Simulation summary

Crystal & Space group & System & Method & Closest separation of the Lu atom pair [Å] \\
\hline
tetragonal LuTi$_{7}$Co$_{8}$ & I4/mmm, tetragonal & close pair & DFT (r2SCAN) & 3.050 \\